First-principles data

## CdZn3SnO6 (R3m)
r2SCAN+D3(BJ) results
hole mass (harmonic mean over directions): 0.405 m_e

## Al2Mg3O6 (#160)
r2SCAN results
hole mass (harmonic mean over directions): 2.959 m_e

## Be4CdTe5 (#119)
r2SCAN results
hole mass (harmonic mean over directions): 0.343 m_e

## BaHfAs2O8 (C2/m)
HLE17 results
remark: doubtful
hole mass (harmonic mean over directions): 4.386 m_e

## AuNaK2O (#123)
r2SCAN results
remark: doubtful
hole mass (harmonic mean over directions): 1.702 m_e

## PbCdSe2 (Pmc21)
PBEsol results
hole mass (harmonic mean over directions): 0.553 m_e

## PtFrH (#63)
PBEsol results
remark: doubtful
hole mass (harmonic mean over directions): 0.547 m_e

## Sr2SF2 (#164)
PBEsol results
remark: doubtful
hole mass (harmonic mean over directions): 1.460 m_e